Calculated properties

| Crystal | Space group | Method | Calculated bandgap energy [eV] |
|---|---|---|---|
| monoclinic InNaO3Sr | C2/m | HSE06 | 3.94 |